Calculated properties

## RbOsSbO6 [Imma]
r²SCAN results
sizes of spin moments (with spin-orbit coupling, Os): 0.68 μB

## Y4Pd3Al [Pmm2]
r²SCAN results
resistivity times mean free path along worst axis: 52.6 ×10⁻¹⁶ Ω m²

## Y6SnAs2Te3 [C2/m]
r2SCAN+rVV10 results
remark: metallic, and in good metals electrons carry most of the heat
bulk over shear modulus: 1.59
longitudinal sound speed: 4.63 km/s
transverse sound speed: 2.71 km/s
mean sound speed: 3.00 km/s
Debye temperature: 295 K
minimum lattice thermal conductivity: 0.61 W/(m K)

## MgTiPd2Al2 [P-3m1]
r²SCAN results
nearest neighbours (Pd–Al): 2.53 Å
nearest neighbours (Ti–Al): 2.86 Å
nearest neighbours (Mg–Ti): 2.88 Å

## YS2Cl2 [P-1]
r2SCAN + spin-orbit coupling results
valence spin splitting: 0.00 meV
valence spin splitting coefficient α: 0.00 eV Å
conduction spin splitting: 0.00 meV
conduction spin splitting coefficient α: 0.00 eV Å

## Rb4SnSiSe6 [P1]
r2SCAN+rVV10 results
mean electron effective mass: 1.40 m_e

## DyHoO2Te [P2_1/m]
r²SCAN results
field gradient Vzz (Te): 5.24 ×10²¹ V/m²
field gradient's asymmetry (Te): 0.69

## Sn4As6P [Cc]
r2SCAN+rVV10 results
states at Fermi level with spin-orbit coupling: 0.27 per eV per atom